At the DD-PBE0 on HSE06 geometries level, a defect pair of nitrogen at the oxygen position and sulfur at the oxygen position (N_{O}–S_{O}) in baddeleyite-type hafnia (charge 0, spin 1/2, on the O site with 4 Hf at a mean 2.20 Å and the O site with 3 Hf at a mean 2.08 Å, about C1 symmetry, nucleus: O with 4 Hf at 2.14 to 2.30 Å, 5.36 Å from the atom with the most spin) (remark: this charge is never the stable one; the sign means little, as η is near 1) shows a CQ(¹⁷O) of 0.89 MHz.